r2SCAN run on NiTmCaGe₃ (Cmmm, orthorhombic) finished: mass per unit volume = 6.79 g/cm^3, E_compound − E_competing phases = 28 meV/atom, Fermi-level density of states = 0.33 per eV per atom
r2SCAN run on NiFe₂ (P-3m1, trigonal) finished: mass per unit volume = 8.23 g/cm^3, E_compound − E_competing phases = 81 meV/atom, cohesive energy of the solid = 4.66 eV per atom, Fermi-level density of states = 0.98 per eV per atom
r2SCAN run on K2Cu3P2 (R-3m) finished: mass per unit volume = 3.00 g/cm^3, E_compound − E_competing phases = 129 meV/atom, cohesive energy of the solid = 3.12 eV per atom, Fermi-level density of states = 0.71 per eV per atom
PBE run on L12 Pt₃Ti finished: mass per unit volume = 17.09 g/cm^3, E_compound − E_competing phases = 2 meV/atom, cohesive energy of the solid = 6.33 eV per atom, Fermi-level density of states = 0.28 per eV per atom
PBE run on InRh₂Er (Fm-3m, cubic) finished: mass per unit volume = 11.23 g/cm^3, E_compound − E_competing phases = -106 meV/atom, Fermi-level density of states = 0.32 per eV per atom
r2SCAN+U run on MoPaBa₂O₆ (Fm-3m, cubic) finished: mass per unit volume = 7.38 g/cm^3, E_compound − E_competing phases = -41 meV/atom
PBE run on AlCeSi (I4₁md, tetragonal) finished: mass per unit volume = 5.02 g/cm^3, E_compound − E_competing phases = -28 meV/atom, cohesive energy of the solid = 4.71 eV per atom, Fermi-level density of states = 2.13 per eV per atom
r2SCAN run on TaThN₂ (Pnma, orthorhombic) finished: mass per unit volume = 13.27 g/cm^3, E_compound − E_competing phases = 12 meV/atom, cohesive energy of the solid = 7.42 eV per atom, Fermi-level density of states = 0.11 per eV per atom
r2SCAN run on MoYF₆ (Fm-3m, cubic) finished: mass per unit volume = 3.30 g/cm^3, E_compound − E_competing phases = 56 meV/atom, cohesive energy of the solid = 5.36 eV per atom
r2SCAN+U run on pyr-ferric fluoride finished: mass per unit volume = 2.69 g/cm^3 [measured: FeF3 (hexagonal): density 3.52 g/cm³]
r2SCAN run on CoCs₂SiO₄ (I-4, tetragonal) finished: mass per unit volume = 5.05 g/cm^3, E_compound − E_competing phases = 29 meV/atom, cohesive energy of the solid = 4.90 eV per atom
r2SCAN+U run on Sr2FeAlO6 (Fm-3m) finished: mass per unit volume = 5.44 g/cm^3, E_compound − E_competing phases = 58 meV/atom, Fermi-level density of states = 0.06 per eV per atom